Computed values

Q: What does r²SCAN give for H interstitial in amorphous In-Al-O (In:Al = 2:1) (EF − E_CBM = 0, Δμ = 0 with respect to ½H₂) (remark: a learned potential made the glass; not checked against measurements)?
A: The standard deviation of the formation energy over sites, charge state +1 is 0.17 eV and the standard deviation of the formation energy over sites in charge state -1 (only hydride configurations counted for charge -1) is 0.22 eV.

Task: estimate the r²SCAN result for Cl on O's site in amorphous Ga-Zn oxide (Ga:Zn = 2:1) (Fermi level at the conduction band minimum, against ½Cl2 and ½O2) (remark: a learned potential made the glass; not checked against measurements).
Answer: standard deviation of the formation energy over sites, charge state +1 0.56 eV